hexagonal PtIr2Cu3 [#187], (0001) plane strained biaxially by +0.75% by HSE06 → lowest zone-center optical phonon frequency (negative if imaginary) 39.44 1/cm
GeBi4Te7 [P-3m1], -3% biaxial strain in the (0001) plane, other dimensions held by GFN1-xTB (tight binding) (remark: without LO-TO splitting) → highest optical phonon frequency at Γ 206 1/cm
trigonal CoNiCuAl3 [#156], (11-20) plane strained biaxially by -1.6% by PBEsol → room-temperature resistivity 8.4 μΩ·cm
orthorhombic Cd2Gd2NiPtGe4 [#21] by PBEsol → average DOS within approximately ±0.4 eV of the Fermi level 0.648 states/eV per atom, near-E_F spin polarization -57.69 %, Hill-averaged shear modulus G_H 45.23 GPa, isotropic Young's modulus in the Voigt–Reuss–Hill (VRH) scheme 118.5 GPa, maximum zone-centre vibrational frequency of the computational cell 278.1 1/cm, maximum atom-resolved spin moment 6.970 Bohr magnetons
orthorhombic LiGaSeS [#24], (001) plane strained biaxially by -1.5% by PBEsol → ε_s 8.3
orthorhombic PtSbTe [#31] by r²SCAN → average volume per atom 25.1 A^3/atom
rhombohedral Pd3Te2 [#155] by r²SCAN → unit-cell parameter a 6.801 Å, c-axis length 8.049 Å, crystal density 8.876 g/cc, mean nearest-neighbour distance 2.682 Å [experiment: Pd3Te2 (Rh3Te2 type, Cmcm): density = 9.87 g/cm³ (X-ray density, X-ray diffraction)]
cubic KSrP [#216] by TASK → effective mass of electrons 0.86 m_e
orthorhombic Ga3InNAs3 [#38] by r²SCAN → enthalpy of formation -0.13 eV per atom
tetragonal LiGa2Ge [#123] by HSE06 → calculated band-gap energy 0.00 eV
hexagonal AgAlB4 [#191] by LDA → average DOS within approximately ±0.2 eV of the Fermi level 0.150 states/eV per atom
tetragonal CdY2ScN [#123] by optB88-vdW → calculated band-gap energy 0.00 eV
HfNb [P21/m] by HSE06 (remark: without LO-TO splitting) → highest optical phonon frequency at Γ 202 1/cm
cubic YTiAl4 [#216] by MACE-MPA-0 (machine-learned potential) → lowest zone-center optical phonon frequency (negative if imaginary) 142.9 1/cm
rhombohedral ZnPb4S2Te3 [#160] by PET-OMat-S (machine-learned potential) → average volume per atom 38.4 A^3/atom
trigonal GaBNP [#156] by PET-MAD-S 1.6 (machine-learned potential) → average volume per atom 11.8 A^3/atom
rhombohedral LiAgPb2I6 [#146], P = 6 GPa by PET-OMat-S (machine-learned potential) → average volume per atom 31.7 A^3/atom
monoclinic PbCr2I6 [#12] by rVV10 → enthalpy of formation -0.68 eV per atom
cubic NiCuTe [#216], P = 5 GPa by HSE06 → calculated band-gap energy 0.00 eV
monoclinic Cd5ZnTe3SSe2 [#8] by r²SCAN → calculated band-gap energy 0.95 eV
tetragonal VAu3 [#139] by PBEsol+SOC (remark: not the ground state) → average DOS within approximately ±0.2 eV of the Fermi level 1.119 states/eV per atom, maximum atom-resolved spin moment 2.004 Bohr magnetons, magnitude of the largest atomic orbital magnetic moment 0.015 Bohr magnetons
orthorhombic ordered Cs0.5K0.5S [#44], same cell size and shape as CsRbS2 by PBEsol → calculated band-gap energy 1.78 eV
HfNbTi2C4 [P2/m] by PET-OMat-S (machine-learned potential) → lowest zone-center optical phonon frequency (negative if imaginary) 156.7 1/cm
tetragonal Cs2PoBrCl5 [#107], (100) plane strained biaxially by +1% by r²SCAN → average volume per atom 35.0 A^3/atom
orthorhombic SrLaKSSe2 [#63] by r2SCAN+D3(BJ)-ATM → calculated direct band gap 2.838 eV
orthorhombic MoW2N6 [#21] by r²SCAN (remark: without LO-TO splitting) → highest optical phonon frequency at Γ 1189 1/cm
Hg4ZnSe2Te3 [R3m], -1% biaxial strain in the (11-20) plane by PBEsol → strain energy per atom 1.220 meV atom⁻¹, mean in-plane stress σ_∥ (positive = tensile) -0.669 GPa
orthorhombic TaAlSi [#43] by PBEsol → average volume per atom 15.2 A^3/atom
monoclinic Ti2TaWC4 [#10] by HSE06 → average DOS within approximately ±0.2 eV of the Fermi level 0.258 states/eV per atom
Ta4ZnC2S [P-6m2] by PBEsol → room-temperature resistivity 36.6 μΩ·cm
NaGaSTe [P-3m1] by HSE06+D3(BJ) → average volume per atom 24.6 A^3/atom
trigonal MgAu2ZnAl [#156] by PBEsol → enthalpy of formation -0.41 eV per atom